CuInTiSe3 in Cmcm, no. 63; r2SCAN; permittivity at 633 nm (ε1): 4.2; permittivity at 633 nm (ε2): 14
LaPt2Sb2 in P2_1/m, no. 11; r2SCAN; permittivity at 633 nm (ε1): 3.3; permittivity at 633 nm (ε2): 18
Cu2NiSi in I-4m2, no. 119; r2SCAN; permittivity at 633 nm (ε1): -3.5; permittivity at 633 nm (ε2): 12
MgNbNiIr in F-43m, no. 216; r2SCAN; permittivity at 633 nm (ε1): 5.6; permittivity at 633 nm (ε2): 25
Ti5RhGa6 in Immm; r2SCAN; permittivity at 633 nm (ε1): -1.0; permittivity at 633 nm (ε2): 20
HfAlSi in Cmcm; r2SCAN; permittivity at 633 nm (ε1): 11; permittivity at 633 nm (ε2): 18
La3Pd2PtSn3 in P-62m, no. 189; r2SCAN; permittivity at 633 nm (ε1): 2.5; permittivity at 633 nm (ε2): 23
Pd3Cu in Pm-3m, no. 221; r2SCAN; permittivity at 633 nm (ε1): -13; permittivity at 633 nm (ε2): 19